Simulation summary

r²SCAN, of the electrons alone, at long wavelengths run on rhombohedral TlPt2Se3 [R-3m] finished: optical birefringence = 0.539, optical index n = 3.710
r²SCAN+rVV10 run on orthorhombic RbH2I2Br [Imm2] finished: volume per atom = 36.2 Å^3/atom
r2SCAN meta-GGA run on trigonal CsRbPtC2 [P3m1], temperature: 300, carriers: holes, doping: 19 finished: AMSET-calculated p-type mobility at 300 K along the axis with the second-highest mobility = 0 cm² V⁻¹ s⁻¹, polar optical phonon (POP) fraction of intrinsic hole scattering at 300 K = 90 %, intrinsic hole–polar-phonon scattering rate at 300 K = 210.2 per ps, σ (p = 10¹⁹ cm⁻³, 300 K, AMSET) = 36 S/cm, deformation potential E_def of the valence band = 3.7 eV, ε∞ used in AMSET = 6.3
r2SCAN meta-GGA run on orthorhombic TiNiB [Cmcm] finished: lowest intraband plasma frequency over all polarization directions = 1.59 eV, ħω_p (largest principal component) = 5.22 eV, root mean square Fermi velocity = 3.68 10⁵ m/s, ρλ = 10.5 10⁻¹⁶ Ω m², (ρλ)_min (best transport axis) = 7.3 10⁻¹⁶ Ω m², ρ0λ along the worst transport axis = 48.3 10⁻¹⁶ Ω m²